formula  space group  functional  volume per atom [Å³ per atom]
CuGa2AsS2  I-4m2  r2SCAN+D3(BJ)+SOC  19.7